First-principles data

Within r2SCAN, TaTi₂Si₂ (space group P4/mbm) is found to have a magnetic moment per atom of 0.00 Bohr magnetons per atom.

WMgYNaO₆ (space group P2₁) was studied in r2SCAN, where its magnetic moment per atom equals 0.00 Bohr magnetons per atom.

Mg₂GeSiN₄ (space group Pmn2₁) was studied in r2SCAN, where its magnetic moment per atom equals 0.00 Bohr magnetons per atom.

Within r2SCAN, ScGd₃O₆ (space group Ia-3) is found to have a magnetic moment per atom of 0.00 Bohr magnetons per atom.

Pt₃Ta (space group Pmmn) was studied in r2SCAN, where its magnetic moment per atom equals 0.00 Bohr magnetons per atom.

Within r2SCAN, Cu₃Ni₂La₃ (space group P-62m) is found to have a magnetic moment per atom of 0.00 Bohr magnetons per atom.

Within r2SCAN, VMnP (space group Pnma) is found to have a magnetic moment per atom of 0.00 Bohr magnetons per atom.

Within r2SCAN+rVV10, SrKP₃O₉ (space group P-1) is found to have a magnetic moment per atom of 0.00 Bohr magnetons per atom.

Al₃Fe₇ (space group R-3m) was studied in r2SCAN, where its magnetic moment per atom equals 1.71 Bohr magnetons per atom.

GaTi₂N (space group P6₃/mmc) was studied in r2SCAN, where its magnetic moment per atom equals 0.00 Bohr magnetons per atom.

NbTi₅C₅ (space group Cm) was studied in r2SCAN, where its magnetic moment per atom equals 0.00 Bohr magnetons per atom.

Within r2SCAN, Ta₃Cs₂Br₉ (space group C2/m) is found to have a magnetic moment per atom of 0.00 Bohr magnetons per atom.